Calculated properties

1. gas-phase HSCH2CH2SH fragmenting into HSCHCH2SH and atomic hydrogen, parent molecule: 1,2-ethanedithiol: PBE0-D3(BJ)//ωB97X-D3(BJ) (remark: not checked against measurements) D_0 3.75 eV
2. bare Mo(110) slab, MoO2Cl2 adsorbed on a full inhibitor layer of 1-hexyne (bound by BuCCH → C6H9* + ½ H2; 5.9 per nm²), less one molecule per cell,, 1.54 nm² cell, gas at 10 Pa: transition-state theory on rev-vdW-DF2//r²SCAN+rVV10 (remark: not checked against measurements; it binds more strongly between the inhibitors; with estimated vibrations) log10 θ_mol,eq (fractional, non-reactive) at 400 °C -9.6
3. polar orthorhombic (Pca21) ZrO2 with Gd on 12.5% of the cation sites and Ta on 12.5% of the cation sites, stress-free, one quasi-random Zr24Gd4Ta4O64 cell: DFT (PBEsol) (remark: not checked against measurements) unit-cell dimension a 5.274 Å, lattice parameter b 5.077 Å, c-axis lattice constant 5.099 Å
4. unsupported (011) nanosheet comprising 8 cationic layers of orthorhombic Pca21-ZrO2, polar axis c, with 1 × (F⁻ added on the positive face and H⁺ added on the negative face) per 38 Å² cell: r²SCAN+rVV10 (remark: not checked against measurements; sensitive to the arrangement of H) vacuum-level shift on going from the negatively to the positively polarised face 2.37 eV
5. amorphous In-Ga-Zn oxide (In:Ga:Zn = 1:2:1), Ga atom (bonded to 5 O; 3.81 Å from the defect) at interstitial H (charge -1; as H on metal; nearest metals Ga at 1.6 Å, Zn at 2.1 Å, Ga at 2.7 Å, Ga at 3.1 Å and Ga at 3.2 Å): LAK on r²SCAN geometries (remark: such values missed their lab check; a learned potential made the glass; usually not the lowest form at this charge; includes a lasting rearrangement of the glass) ⁷¹Ga QCC (C_Q) -9.0 MHz
6. amorphous Al2O3 with 7.2 OH per nm², band of the bend of OH bonded to two Al (the 2nd highest in wavenumber of 6 such; one mode per cell), 1.1 nm² cell: DFT (PBEsol) (remark: such values missed their lab check in r2SCAN+rVV10; one small patch, and a learned potential made the glass) ω_harm 1091 cm⁻¹
7. gas-phase ligand-exchange reaction IrCl3 + AlH3 → IrHCl2 + AlH2Cl: ωB97M-V//ωB97X-D3(BJ) (remark: not checked against measurements; strong spin-orbit coupling is left out) ΔH_rxn at 298 K -192.8 kJ/mol, molar Gibbs energy change on reaction at 100 °C and a pressure of 1 bar -197.7 kJ/mol, molar Gibbs energy change on reaction at 200 °C and a pressure of 1 bar -199.3 kJ/mol, molar Gibbs energy change on reaction at 300 °C and a pressure of 1 bar -200.8 kJ/mol, molar Gibbs energy change on reaction at 400 °C and a pressure of 1 bar -202.4 kJ/mol
8. a shorted capacitor of tetragonal (P4mm) BaTiO3 (001) between Rh-ended RhAl(001) electrodes, 16 cation planes thick, ending in TiO2 below and BaO above, CsCl-type RhAl strained to fit the film, abrupt single-domain model: r²SCAN+rVV10 (remark: not checked against measurements) principal strain ε_min of the electrode constrained to the film lattice (negative if compressive) -5.7 %, maximum principal strain of the electrode matched to the film (tensile positive) -5.7 %
9. amorphous In-Ga-Zn-O (In:Ga:Zn = 5:1:3), O atom (bonded to 2 In and 2 Zn; 3.68 Å from the defect) at interstitial H (charge +1; as a hydroxyl; nearest metals Zn at 2.4 Å, In at 2.6 Å, Ga at 2.6 Å, In at 2.8 Å and In at 3.1 Å): HSE06 on r²SCAN geometries (remark: such values missed their lab check; a learned potential made the glass; the sign means little, as η is near 1) ¹⁷O quadrupole coupling constant (C_Q) -1.74 MHz
10. Ru(0001) (clean surface), P atom (bonded to 3 H, and to Ru of the surface) of intact adsorbed PH3, coverage 0.99 per nm²: RPBE ΔSCF on r²SCAN+rVV10 geometries (remark: not checked against measurements; at best metastable, as a reacted form is lower) EB(P 2p3/2) + Φ(adsorbate-free surface) − EB(P 2p3/2 of P bonded to 3 H in gas-phase PH3) -1.54 eV
11. amorphous-phase InGaZnO4, In atom (bonded to 6 O at 2.07 to 2.33 Å), defect-free, quenched sample 1: HSE06 on r²SCAN geometries (remark: such values missed their lab check, which had only other elements; a learned potential made the glass) ¹¹⁵In quadrupolar coupling constant C_Q 297 MHz
12. amorphous Si3N4 with surface densities of 4.3 NH2 and 4.3 NH per nm², reaction Mo(MeCp)(CO)2(NO) → Mo(MeCp)(CO)(NO)* + CO (Mo(MeCp)(CO)2(NO) = dicarbonyl(methylcyclopentadienyl)(nitrosyl)molybdenum), 1.16 nm² cell, gas at 10 Pa: transition-state theory on optB88-vdW//r²SCAN+rVV10 (remark: r2SCAN+rVV10 missed its lab check on sticking probabilities; its edge-sharing tetrahedra may be unusually reactive; one patch of a glass that a learned potential made; the slab has a lower form) log10 of the net turnover frequency in s⁻¹ at 150 °C, neglecting competing reactions -5.6, log10 of the net turnover frequency in s⁻¹ at 250 °C, neglecting competing reactions -4.8, log10 of the net turnover frequency in s⁻¹ at 350 °C, neglecting competing reactions -4.3, log10 of the net turnover frequency in s⁻¹ at 450 °C, neglecting competing reactions -3.9
13. clean TiN (100) facet, reaction MoCl5 → MoCl4* + Cl* at a full inhibitor layer of 1-hexyne (bound by BuCCH → C6H9* + ½ H2; 5.6 per nm²), 1.78 nm² cell, gas at 10 Pa: transition-state theory on optB88-vdW//r²SCAN+rVV10 (remark: not checked against measurements; from a constrained structure, not a true saddle; the inhibitors move aside, over an unknown barrier; the rate leaves out the wait in a deeper state, so may be far too fast; the top may be a constrained point on the way into the layer; with estimated vibrations) log10(k_rev/s⁻¹) at 400 °C -6.2, log10 of the reaction probability per impingement at T = 400 °C -5.4
14. tetragonal YRh2Si2 [I4/mmm]: PBEsol + Boltzmann transport (remark: the same calculation in r2SCAN missed its lab check) electrical resistivity due to phonon scattering at 373 K, current along a 30.2 μΩ-cm, c-axis phonon-limited resistivity at 373 K 13.9 μΩ-cm, direction-averaged phonon-limited resistivity at 373 K 21.7 μΩ-cm
15. diamond cubic Si [Fd-3m], interstitial Al (Al_i), charge +2, spin 1/2, about Td symmetry, nucleus: Si with 4 Si at 2.35 to 2.36 Å, 4.85 Å from the atom with the most spin, mean of 4 alike: HSE06 hybrid DFT (remark: the isotropic part lacks core polarization) ²⁹Si A-tensor principal component of least magnitude -48.7 MHz, middle principal silicon-29 HFC value by magnitude -48.7 MHz, largest-magnitude principal component of A(²⁹Si) -68.1 MHz
16. perovskite SrTiO3 with 2 substitutional In_Ti and 1 V_O in 8 formula units, lowest arrangement found, stress-free, space group P1, pseudocubic axes a ≤ b ≤ c: r²SCAN+rVV10 (remark: not checked against measurements; omits the quantum motion that keeps real SrTiO3 non-polar; includes local shifts around the defects) average polar displacement of Ti along a 0.022 Å, mean polar off-centring of titanium along the b axis 0.034 Å, site-averaged Ti polar displacement δc 0.078 Å